Simulation summary

SrCaSe2 (R-3m), (10-17) surface, ending in half a plane of Sr over Se, from the bulk band edges
functional: r2SCAN+rVV10
CBM depth below vacuum: 1.90 eV

BaMgMnF7 (P21/c), (010) surface, ending in F over F (out of 3 F), 2 F (out of 3 F) and Mg, from the bulk band edges
functional: r2SCAN+U
CBM depth below vacuum: 6.42 eV